Computed values

Compound & Case & Theory & Remark & Mean reaction energy per molecule [eV] & Reaction energy of putting back the most weakly held molecule [eV] \\
\hline
TiN (100), bare & full inhibitor layer of dichlorodimethylsilane (bound by SiMe2Cl2 → SiC2H6Cl* + Cl*), in-plane cell area 1.78 nm², areal density of 1.7 molecules/nm² & rev-vdW-DF2//r²SCAN+rVV10 & r2SCAN+rVV10 missed its lab check on layers' densities and losses; its electronic state is in doubt & -1.41 & -1.39 \\
clean W(110) surface & full inhibitor layer of C6H6 (bound by C6H6 → C6H5* + ½ H2), in-plane cell area 1.48 nm², areal density of 2.7 molecules/nm² & r²SCAN+rVV10 & this method missed its lab check on layers' densities and losses & -1.83 & -1.54 \\
amorphous SiO$_2$ with 4.1 OH/nm² & full inhibitor layer of butanoic acid (bound by nPrCOOH + OH* → C4H7O2* + H2O), in-plane cell area 1.45 nm², areal density of 3.4 molecules/nm² & HSE06-D3(BJ)//r²SCAN+rVV10 & r2SCAN+rVV10 missed its lab check on layers' densities and losses; one patch of a glass that a learned potential made; the slab has a lower form & -0.04 & 0.00 \\
clean Ru(0001) surface & full inhibitor layer of butylamine (bound by BuNH2 → C4H10N* + ½ H2), in-plane cell area 1.57 nm², areal density of 2.5 molecules/nm² & RPBE//r²SCAN+rVV10 & r2SCAN+rVV10 missed its lab check on layers' densities and losses & 0.70 & 1.10 \\